Calculated properties

SevenNet-0 (machine-learned potential) run on K2MnH6 (Fm-3m) finished: isotropic shear modulus μ (Hill approximation) = 6.10 GPa, Young's modulus E in the Hill approximation = 16.46 GPa, elastic stiffness coefficient c11 = 28.19 GPa, elastic stiffness coefficient c12 = 13.11 GPa, elastic stiffness coefficient c44 = 5.30 GPa, ν_VRH = 0.349
HISS run on Ir2Cu3Al5 (C2/m), neutral Al vacancy (next to 5 Al, 4 Cu and 2 Ir), 30-atom cell finished: density of electronic states g(E) within roughly 0.4 eV on either side of the Fermi level = 0.265 states/eV per atom
DFT (PBEsol) run on hexagonal CaAg2In (P6_3/mmc, #194), (10-10)-oriented surface, film 8.2 angstroms in thickness finished: E_vac − E_F = 3.5 eV
HSE06 hybrid DFT run on monoclinic SrMnZrN3 (P2_1/m, #11) finished: calculated bandgap = 0.0 eV
DFT (PBEsol) run on monoclinic Ba2InPbP (P2_1/m, #11), (010)-oriented surface, film 4.7 angstroms in thickness finished: surface energy = 0.5 J/m^2
r2SCAN+SOC run on hexagonal NbIr3 (P6_3/mmc, #194) finished: ΔE_f = -0.7 eV atom⁻¹
r2SCAN-L run on monoclinic TiSn3S3Se5 (Pm, #6) (remark: doubtful) finished: harmonic mean of the directional hole effective masses = 0.511 m0
DFT-LDA run on monoclinic La3Mo2WN6 (C2/m, #12) finished: calculated bandgap = 0.0 eV
r2SCAN meta-GGA run on cubic Pt7Cu (Fm-3m, #225), Pd substituting for Cu (Pd_Cu), 1-in-4 replacement finished: density of electronic states g(E) within roughly 0.4 eV on either side of the Fermi level = 1.235 states/eV per atom
DFT (PBEsol) run on Sc4InC2S (P-6m2) finished: mean atomic volume = 17 Å3/atom
PET-OMat-S (machine-learned potential) run on Ba2Zn3HgAl2Ge2 (C2) finished: mean atomic volume = 23 Å3/atom
r2SCAN meta-GGA run on monoclinic Ca3Zn2Ge4 (C2/m, #12) finished: mean atomic volume = 21 Å3/atom
r2SCAN meta-GGA run on ordered HfS1.6Se0.4, neutral missing Se atom (v_Se) in a sheet, cell size N_atoms = 30 (remark: doubtful: the moment doesn't fit the electron count, so bands are partly filled on this k-mesh) finished: total spin magnetic moment of the cell = 0.667 Bohr magnetons, max. atomic spin moment m_s = 0.197 Bohr magnetons
HSE06 hybrid DFT run on hexagonal TaW3Se6Te2 (P-6m2, #187), Nb substituting for W (Nb_W) (next to 3 Se and 3 Te), 1-in-9 replacement (remark: doubtful: it includes the strain energy of another functional's geometry) finished: ΔE_sub = -1.0 eV
r2SCAN+SOC run on padmaite (PdBiSe), (001)-oriented surface, film 9.6 angstroms in thickness (remark: doubtful: it includes the strain energy of another functional's geometry) finished: surface energy = 0.5 J/m^2
HSE06 hybrid DFT run on orthorhombic Sr2HfS4 (Pbam, #55), (100)-oriented surface, film 14.6 angstroms in thickness finished: calculated bandgap = 2.5 eV
HSEsol run on monoclinic Sc4GeO8 (C2/m, #12), (100)-oriented surface, film 10.1 angstroms in thickness finished: electron affinity (EA) = 3.8 eV
PET-OMat-S (machine-learned potential) run on VCu2RbS4 (#40), substitutional potassium impurity at the rubidium site, 1 out of 4 finished: ΔE_sub = 0.1 eV
r2SCAN meta-GGA run on Ag2Al3 (R-3m), (10-11) surface, 5.1 Å film finished: mean NN distance = 2.590 Å, film thickness measured between the outermost atomic centers = 4.569 Å, minimum distance between any two atoms = 2.579 Å
r2SCAN meta-GGA run on tetragonal Sc4CoCu3 (P4/mmm, #123) finished: cell length a = 3.205 Å, lattice parameter c = 12.96 Å
DFT (PBEsol) run on LaRhSi (P213), Ge substituting for Si, 1 in 8 finished: ΔE_sub = 0.3 eV
MACE-MPA-0 (machine-learned potential) run on tetragonal Ag6GaSn (P4/mmm, #123), Pb substituting for Ag (Pb_Ag) (next to 8 Ag and 4 Ga), 1-in-24 replacement finished: ΔE_sub = 0.5 eV
DFT-LDA run on tetragonal Ag2WSe4 (I-42m, #121), 2D form, 2 monolayers finished: ionization energy = 5.4 eV
DFT (PBEsol) run on monoclinic Au6AgSn5 (Pm, #6), Zn substituting for Ag (Zn_Ag), 1-in-4 replacement finished: density of electronic states g(E) within roughly 0.4 eV on either side of the Fermi level = 0.359 states/eV per atom
HISS run on tetragonal Rb2TiCl4Br2 (I4/mmm, #139), (100)-oriented surface, film 3.6 angstroms in thickness finished: ionization energy = 7.9 eV
HSE06 hybrid DFT run on orthorhombic ScTaO4 (Pnc2, #30) finished: calculated bandgap = 5.2 eV
HSE06 hybrid DFT run on monoclinic Si2CGe (Pm, #6), neutral missing Si atom (v_Si) (site 8 of 8), cell size N_atoms = 32 finished: density of electronic states g(E) within roughly 0.4 eV on either side of the Fermi level = 0.120 states/eV per atom
r2SCAN meta-GGA run on rhombohedral HfZr3O (R-3m, #166), F substituting for O (F_O), 1-in-7 replacement finished: cell length a = 6.430 Å, lattice parameter c = 7.873 Å, mean dopant–neighbour distance over the 6 closest atoms = 2.341 Å, ΔV/V (per-atom volumes) = 0.698 %
PBEsol+SOC run on orthorhombic NiPt2Ag5 (Cmmm, #65) finished: magnetization M = 0.1 μB/atom
r2SCAN meta-GGA run on Zr2Cu (I4/mmm), (110) surface, 4.5 Å film finished: E_vac − E_F = 3.9 eV
DFT-LDA run on cubic LaYGaAl (F-43m, #216) finished: density of electronic states g(E) within roughly 0.4 eV on either side of the Fermi level = 0.517 states/eV per atom
r2SCAN meta-GGA run on trigonal Fe2CoNi3 (P-3m1, #164), (10-10)-oriented surface, film 8.5 angstroms in thickness finished: E_vac − E_F = 4.5 eV